Computed values

Formula & Symmetry & Case & Method & Remark & d$_{min}$(Mg–N), q = +1 [Å] & off-center distance of the Mg dopant, charge state +1 [Å] & d$_{min}$(Mg–N), q = 0 [Å] & off-center distance of the Mg dopant, charge state 0 [Å] & d$_{min}$(Mg–N), q = -3 [Å] & off-center distance of the Mg dopant, charge state -3 [Å] \\
\hline
Ta3N5 & Cmcm & Mg on Ta's site, on the 8f site with 6 N neighbours at a mean 2.09 Å & HSE06 hybrid DFT & this charge state isn't settled & 2.06 & 0.21 & 2.05 & 0.20 & 2.06 & 0.04 \\